{"formula": "tetragonal O3SrTi", "case": "point defect Os_Ti, charge +1, spin 3/2, about C1 symmetry, nucleus: Ti with 6 O at 1.87 to 2.04 Å, 3.93 Å from the atom with the most spin, mean of 3 alike", "xc": "DD-PBE0 on HSE06 geometries", "remark": "hardly checked against measurements for such a metal; some of the distortion may be the host's own", "isotropic ⁴⁷Ti hyperfine coupling a [MHz]": 0.66, "axial ⁴⁷Ti hyperfine coupling b (A∥ = a + 2b) [MHz]": -0.05}
{"formula": "AsGa", "case": "(Se_As + Si_As) complex, charge 0, Cs symmetry, local vibrational mode: the highest of 3", "xc": "r2SCAN", "harmonic wavenumber [cm-1]": 402, "harmonic wavenumber (64-site cell, one k-point) [cm-1]": 401, "harmonic wavenumber (³⁰Si in place of ²⁸Si at the defect's Si) [cm-1]": 392}
{"formula": "O6Pb2TiZr", "sg": "R3m", "case": "point defect Pt_i, dopant-favourable growth limit, μ_Pt − μ_Pt(elemental) = 0 eV", "xc": "r2SCAN with HSE06 band edges + a hydrogenic model with r2SCAN's band mass", "remark": "a lower state may be missing; not checked against measurements", "formation energy with Fermi level at valence band top (charge 0) [eV]": 6.50}
{"formula": "amorphous Al2O3 with an unpassivated surface", "case": "ligand transfer O* + CF4 → O-CF3* + F*, which hands F to a top Al atom (originally bonded to 3 O), periodic surface cell, 1.11 nm² in area", "xc": "RPBE//r2SCAN+rVV10", "remark": "not checked against measurements; one patch of a glass that a learned potential made", "adsorption energy before reaction (negative if bound) [eV]": 0.10, "reaction energy (from the separated reactants to the product) [eV]": -1.69}
{"formula": "Si(NH2)3-NH2 + H3PO4 reaction in water (Si–N bond breaking, silicon nitride cluster model)", "case": "2 additional explicit water molecules, 1 M etchant, associative mechanism", "xc": "r2SCAN-D4/SMD//B3LYP-D4", "remark": "this method missed its lab check; ωB97M-V's Si-N barriers are far below those from measured etch rates", "Gibbs energy barrier at 25 °C (largest rise from the reactants or any minimum reached first) [kJ/mol]": 49.2, "log10 of the Eyring rate per bond in s⁻¹ (25 °C, 1 mol/L of etchant)": 4.2}
{"formula": "bilayer of WSSe (S-W-Se from the bottom) on WSSe (Se-W-S from the bottom) midway between AbA BcB and AbA CaC stacking", "case": "in-plane lattice strained +2% along both axes, site letters run upward, cations lowercase and anions uppercase", "xc": "LDA", "remark": "not checked against measurements", "energy relative to AbA BcB stacking [meV per unit cell]": 20.41, "interlayer spacing between the facing atomic planes [Å]": 3.001}
{"formula": "antipolar orthorhombic (Pbca) Hf0.5Zr0.5O2 with Se on 6.25% of the anion sites", "case": "stress-free, Hf16Zr16O60Se4 SQS supercell, one configuration", "xc": "r2SCAN", "remark": "not checked against measurements; the antipolar phase is strongly distorted", "energy relative to the polar Pca21 phase [meV per formula unit]": -21.6}
{"formula": "amorphous oxide of Ga and Zn in the atomic ratio 5:1", "case": "Ga atom (bonded to 4 O; 3.70 Å from the defect) at interstitial H (charge -1; as a hydroxyl; nearest metals Ga at 2.4 Å, Ga at 2.5 Å, Ga at 2.6 Å, Ga at 2.6 Å and Ga at 2.9 Å)", "xc": "LAK on r2SCAN geometries", "remark": "such values missed their lab check; a learned potential made the glass; metals trap two of the electrons; includes a lasting rearrangement of the glass", "quadrupole coupling C_Q of ⁷¹Ga [MHz]": 22.1}
{"formula": "S substituting for Co at the Σ9 (221)[1-10] symmetric tilt grain boundary in fluorite CoSi2", "case": "substituting on the most open Co site, one solute atom per 1.27 nm²", "xc": "r2SCAN", "remark": "not checked against measurements", "segregation energy from a substitutional site in bulk CoSi2 (negative if bound) [eV]": 0.28}
{"formula": "tetragonal HfO2", "case": "point defect Ni_Hf", "xc": "r2SCAN with HSE06 band edges", "remark": "less sure for a partly filled d or f shell; an unsure finite-size correction; the host's gap may be too narrow; this method missed its lab check", "transition level above valence band (+6/+5) [eV]": 1.08, "transition level below conduction band (+6/+5) [eV]": 5.28}
{"formula": "4H-CSi", "case": "(O_C + v_C) complex, h and k C sites, moment 0 μB for q = 0 and 1 μB for q = -1, metastable structure for q = 0", "xc": "DD-r2SCAN", "remark": "such barriers missed their lab check, and real ones can be far lower", "Marcus capture barrier (electron capture at charge 0) [eV]": 0.00}
{"formula": "reaction Rh(EtCp)(cod)* → Rh(cyclo[CCH2CH2CHCHCH2CH2CH])(EtCp)* + H* on Rh(211) precovered with 7.9 O per nm²", "case": "1.78 nm² cell, cod: 1,5-cyclooctadiene", "xc": "harmonic transition-state theory on RPBE//rev-vdW-DF2", "remark": "the layer rearranges into a higher form than its reference, and a lower one may exist; may be too fast, as any rise to the separated fragments isn't counted", "log10 of the reaction probability per collision from the gas (300 °C, if the layer doesn't block it)": -25.9}
{"formula": "interstitial C near the SiO2/4H-SiC interfaces on both polar faces (model 3)", "case": "1.9 Å inside 4H-SiC at interface 1 with SiO2 (Si face, (0001)), bonds to 1 C plus 2 Si in the +2 charge state and to 4 Si in the -2 charge state", "xc": "HSE06", "remark": "one site in one model; the defect moves or rebonds away from this site; its depth differs with its charge; this method missed its lab check; includes rebonding", "vertical level above valence band of 4H-SiC (charge +1 to 0) [eV]": 2.02, "relaxation energy after the vertical transition (charge +1 to 0) [eV]": 0.84, "vertical level above valence band of 4H-SiC (charge 0 to +1) [eV]": 0.57, "relaxation energy after the vertical transition (charge 0 to +1) [eV]": 0.61, "mass-weighted displacement ΔQ between the charge states (+1/0) [amu^½ Å]": 10.1}
{"formula": "HfO2 on SiO2 (both amorphous)", "case": "Si atom (bonded to 4 O at 1.59 to 1.71 Å; 3.8 Å from the defect's centre; 0.9 Å into the amorphous SiO2 from the interface) at interstitial O (charge 0; 0.7 Å into the amorphous SiO2 from the interface) in a stack", "xc": "HSE06", "remark": "one small model of the interface; includes a wider rearrangement of the stack; atoms move off their sites", "intrinsic-atomic-orbital (IAO) charge of Si (ground state) [e]": 1.74}
{"formula": "an O vacancy near the interface of SiO2 on Si(110)", "case": "3.4 Å into the amorphous SiO2 from interface 2, at a site bonded to 2 Si", "xc": "TASK", "remark": "one site in one model; one charge is only metastable; its rebonding leaves an atom further out short of a bond; the same calculation in HSE06 missed its lab check", "transition level above valence band of Si (+2/0) [eV]": -0.69}
{"formula": "F* on O-precovered, Si-terminated tetragonal WSi2(112) (4.8 O/nm²)", "case": "slab area 1.24 × 10⁻¹⁴ cm² per cell", "xc": "r2SCAN+rVV10//rev-vdW-DF2", "remark": "the same calculation in rev-vdW-DF2 missed its lab check on clean surfaces; the surface itself rearranges", "adsorption energy (negative if bound) [eV]": -5.99, "change in adsorption energy from the clean surface (positive if weaker) [eV]": -0.39}